compound & symmetry & case & method & longitudinal (P-wave) modulus fed into AMSET [GPa] \\
\hline
BiZrO$_4$ & P$\bar{1}$ & - & strained cells' stresses (r2SCAN) & 173 \\
TlIn$_5$S$_7$ & P2$_1$/m & - & strained cells' stresses (r2SCAN+rVV10) & 82 \\
Sc$_2$MoO$_6$ & P4$_2$/mnm & - & strained cells' stresses (r2SCAN+U) & 317 \\
ordered Mg$_{0.8}$Cd$_{0.2}$Se & P3m1 & - & strained cells' stresses (r2SCAN+rVV10) & 73 \\
rhombohedral Lu$_6$UO$_{12}$ & - & temperature: 900, carriers: electrons, doping: 19 & DFT-r2SCAN & 239 \\
ordered ZnSe$_{0.8}$S$_{0.2}$ & R3m & temperature: 900, carriers: holes, doping: 19 & DFT-r2SCAN & 109 \\
BaMg$_2$O$_3$ & Immm & - & strained cells' stresses (r2SCAN) & 208 \\
zinc-blende MgTe & - & - & strained cells' stresses (r2SCAN) & 56 \\
chalcopyrite MgSiAs$_2$ & I$\bar{4}$2d & - & strained cells' stresses (r2SCAN+rVV10) & 109 \\
Sc$_3$InS$_6$ & R3 & - & strained cells' stresses (r2SCAN) & 133 \\
Sb$_2$TeS$_2$ & R$\bar{3}$m & - & strained cells' stresses (r2SCAN+rVV10) & 62 \\
Zn$_2$Ge$_3$O$_8$ & P4$_3$32 & - & strained cells' stresses (r2SCAN) & 251 \\
CaFe2O4-type SrIn$_2$O$_4$ & - & - & strained cells' stresses (r2SCAN) & 242 \\
Cd$_2$GeSiP$_4$ & I$\bar{4}$ & temperature: 600, bands: hse06, carriers: holes, doping: 19 & strained cells' stresses (r2SCAN) & 133 \\
Rb$_2$W$_2$O$_7$ & P2$_1$/c & - & strained cells' stresses (r2SCAN+U) & 101 \\
LaZn$_3$As$_3$ & Pnma & - & strained cells' stresses (r2SCAN) & 123 \\
Cu2ZnIn2S5 & Cm & - & strained cells' stresses (r2SCAN) & 112 \\
MoTeSe & P$\bar{3}$m1 & - & strained cells' stresses (r2SCAN+rVV10) & 87 \\
FeB2 & Pnma & - & strained cells' stresses (r2SCAN) & 667 \\
Ba$_3$Sn$_2$ & P4$_3$2$_1$2 & - & strained cells' stresses (r2SCAN+rVV10) & 53 \\
Ga4SnSb2Te & I-42m & temperature: 900, carriers: electrons, doping: 19 & strained cells' stresses (r2SCAN+rVV10) & 92 \\
Tl$_2$BiSbTe$_4$ & P2/m & temperature: 900, carriers: holes, doping: 19 & strained cells' stresses (r2SCAN+rVV10) & 63 \\
Y$_6$WO$_{12}$ & R$\bar{3}$ & - & strained cells' stresses (r2SCAN) & 253 \\
chalcopyrite AgGaS$_2$ & I$\bar{4}$2d & - & strained cells' stresses (r2SCAN+rVV10) & 96 \\
Cu$_2$SiS$_3$ & Cmc2$_1$ & - & strained cells' stresses (r2SCAN) & 141 \\
HgP$_2$ & P6$_3$/mmc & temperature: 600, bands: hse06, carriers: holes, doping: 21 & strained cells' stresses (r2SCAN+rVV10) & 59 \\
wurtzite-stannite Cu$_2$CdSiSe$_4$ & - & - & strained cells' stresses (r2SCAN+rVV10) & 103 \\
CdGeP$_2$ chalcopyrite & - & temperature: 300, bands: hse06, carriers: holes, doping: 19 & strained cells' stresses (r2SCAN) & 125 \\
Ag$_2$Ga$_2$Te$_3$S & C2 & temperature: 600, bands: hse06, carriers: holes, doping: 19 & strained cells' stresses (r2SCAN+rVV10) & 72 \\
Na3InO3 & P-1 & - & strained cells' stresses (r2SCAN) & 74 \\
Na$_2$Ga$_2$GeS$_6$ & Fdd2 & - & strained cells' stresses (r2SCAN) & 42 \\
BaBi2O6 & P-31m & - & strained cells' stresses (r2SCAN+rVV10) & 124 \\